Q: What does HSE06 give for orthorhombic CaGa₂O₄ (Pna2₁)?
A: The calculated bandgap energy is 4.87 eV.

Q: What does r²SCAN0 give for rhombohedral W₂Si₃O₁₂ (R3̄c)?
A: The calculated bandgap energy is 5.66 eV.

Q: What does r²SCAN give for tetragonal NaCaGaNF (P4/nmm)?
A: The calculated bandgap energy is 0.00 eV.

Task: estimate the DD-r²SCANH with spin-orbit coupling result for Zn2SnGeN4 (Pc).
Answer: calculated bandgap energy 2.51 eV

Task: estimate the HSE06 result for Nd₃Al₅O₁₂ garnet (remark: 4f levels left out).
Answer: calculated bandgap energy 5.45 eV

Task: estimate the HSE06 result for KNiF5 (P212121).
Answer: calculated bandgap energy 3.40 eV

Task: estimate the r²SCAN result for tetragonal Cs₂TlGaTe₄ (I4̄2m).
Answer: calculated bandgap energy 0.88 eV

Q: What does HSE06 give for Hg(NH2)Br (Pmma)?
A: The calculated bandgap energy is 3.23 eV.

Q: What does HSE06 give for rhombohedral In₇GaSe₈ (R3m)?
A: The calculated bandgap energy is 1.28 eV.

Q: What does HSE06 give for hexagonal KH (P6₃/mmc)?
A: The calculated bandgap energy is 4.15 eV.

Q: What does r²SCAN+rVV10 give for rhombohedral Cu₃TaTe₃S (R3m)?
A: The calculated bandgap energy is 1.20 eV.

Task: estimate the HSE06 result for orthorhombic Tl₂(HF₂)F (Immm).
Answer: calculated bandgap energy 4.29 eV

Task: estimate the r²SCAN result for monoclinic Cu₂MgZrO₄ (C2/m).
Answer: calculated bandgap energy 2.13 eV

Q: What does HSE06 give for triclinic SnWO₄ (P1̄)?
A: The calculated bandgap energy is 3.33 eV.
Experimentally, SnWO4 (β, cubic, P213) has a band gap of 2.6 eV.

Task: estimate the r²SCAN+rVV10 result for monoclinic Ag₃ZrTeI₅ (Cm).
Answer: calculated bandgap energy 1.43 eV

Task: estimate the HSE06 result for orthorhombic NaSr₂Nb₅O₁₀ (Pmc2₁).
Answer: calculated bandgap energy 1.95 eV

Task: estimate the HSE06 result for trigonal Mg₄InGa₃Sb₄Se₄ (P3m1).
Answer: calculated bandgap energy 0.50 eV

Q: What does r²SCAN+rVV10 give for monoclinic Zn₂Sn₂Sb₃As (C2)?
A: The calculated bandgap energy is 0.13 eV.

Task: estimate the GGA-PBEsol result for Ca3AlO (Pm-3m).
Answer: calculated bandgap energy 0.00 eV

Q: What does DD-RSH-CAM with spin-orbit coupling give for BiAsO3 (Pnn2)?
A: The calculated bandgap energy is 4.35 eV.

Task: estimate the r²SCAN result for CsBa5Ru2H12OF (P4/m).
Answer: calculated bandgap energy 2.31 eV

Q: What does r²SCAN give for orthorhombic Sc₂Au₃Ga₅ (Cmc2₁)?
A: The calculated bandgap energy is 0.00 eV.

Task: estimate the HSE06 result for rhombohedral Ra₇Th(BO₃)₆ (R3̄).
Answer: calculated bandgap energy 5.29 eV

Q: What does HSE06 give for orthorhombic TiGeO₄ (Cmmm)?
A: The calculated bandgap energy is 2.97 eV.

Q: What does HSE06 give for GeTa2O6 (C2/c)?
A: The calculated bandgap energy is 3.36 eV.

Task: estimate the r²SCAN result for monoclinic WSi₂ (P2/m).
Answer: calculated bandgap energy 0.00 eV
Experiment gives WSi2 (hexagonal, P6222) a band gap of 0.4 eV (film, resistivity vs temperature).

Q: What does HSE06+D3 give for Li3AgH4 (Pmn21)?
A: The calculated bandgap energy is 3.44 eV.

Task: estimate the GGA-PBEsol result for rhombohedral SiO₂ (R32).
Answer: calculated bandgap energy 5.65 eV
In the lab, SiO2 (phase not stated) shows a band gap of 8.8 eV (approximate value).

Q: What does HSE06 give for Ba3PbTe4 (Cmcm)?
A: The calculated bandgap energy is 2.27 eV.

Q: What does HSE06 give for Ba6CoSc2Ta3O18 (R-3m)?
A: The calculated bandgap energy is 4.52 eV.

Task: estimate the HSE06 result for rhombohedral CsBSe₂ (R3̄c).
Answer: calculated bandgap energy 3.39 eV

Task: estimate the r²SCAN+rVV10 result for rhombohedral CaCdSe₂ (R3̄m).
Answer: calculated bandgap energy 2.27 eV